Computed values

Q: What does MACE-MPA-0 (machine-learned potential) give for the (110) surface plane of Sc3ZnN [No. 63] (9.4 Å thick layer)?
A: The E_surf is 1.44 J m⁻².

Task: estimate the HSEsol+SOC result for the (10-11) surface of BaAl2Ti2O8 [P-3] (12.3 Å film) (remark: doubtful: it includes the strain energy of another functional's geometry).
Answer: E_surf 0.83 J m⁻²

Q: What does r²SCAN+SOC give for the (001) surface of Co2PdNi6 [C2/m] (7.1 Å film) (remark: doubtful: it includes the strain energy of another functional's geometry)?
A: The E_surf is 2.68 J m⁻².

Q: What does optB86b-vdW give for the (010) surface plane of InSb3Se6 [No. 11] (8.2 Å thick layer) (remark: doubtful: it includes the strain energy of another functional's geometry)?
A: The E_surf is 0.41 J m⁻².